Simulation summary

Calculations on a Ba substitutional on La in lanthanum palladium phosphide LaPd5P (No. 123) (substituted fraction x = 1/4) with vdW-DF2 yield a ΔE_sub of 1.58 eV.